First-principles data

At the r²SCAN+rVV10 level, amorphous Hf82Sc18 oxide (remark: a learned potential made the glass) shows a Cahill-Pohl minimum thermal conductivity at 300 K of 0.90 W/(m K), a Cahill-Pohl minimum thermal conductivity at high temperature of 0.99 W/(m K), a longitudinal speed of sound of 4.72 km/s and a transverse speed of sound of 2.44 km/s. At the r²SCAN+rVV10 level, amorphous 31.2Al2O3·34.7SiO2·26.4GeO2·7.6La2O3 (remark: a learned potential made the glass) shows a density of 3.61 g/cm³. According to r2SCAN, a tungsten atom occupying a zirconium site (W_Zr) in amorphous Zr18.18Al18.18O63.64 (site average) (remark: the same calculation in HSE06 failed its lab check; a learned potential made the glass) has a transition level above valence band (+2/+1) of 2.24 eV, a transition level above valence band (+1/0) of 2.90 eV and a transition level above valence band (0/-1) of 3.57 eV. At the r2SCAN level, amorphous Si0.86B0.14O0.291N1.093 (remark: a learned potential made the glass) shows a static dielectric constant of 7.427. At the r2SCAN level, a N-on-O substitution in a-O0.5714In0.1429Ga0.1429Zn0.1429 (avg. over sites) (remark: the same calculation in HSE06 failed its lab check; a learned potential made the glass) shows a transition level above valence band (+1/0) of 0.72 eV, a transition level above valence band (0/-1) of 0.91 eV and a transition level above valence band (+1/-1) of 0.82 eV. According to HSE06, amorphous Si86Sr9Al5 oxide (remark: a learned potential made the glass) has a calculated gap with tail states of 5.732 eV. At the r²SCAN+rVV10 level, amorphous In44Ga30Zr26 oxide (remark: a learned potential made the glass; this method failed its lab check; its conductivities tend to be low) shows a Allen-Feldman thermal conductivity (600 K) of 0.987 W/(m K). At the HSE06 level, a gallium atom occupying a tantalum site (Ga_Ta) in amorphous Ta28.57O71.43 (remark: this method failed its lab check; a learned potential made the glass; the carrier often lies away from the defect) shows a standard deviation over sites of the transition level above valence band (-2/-3) of 0.12 eV and a standard deviation over sites of the transition level above valence band (-2/-4) of 0.28 eV.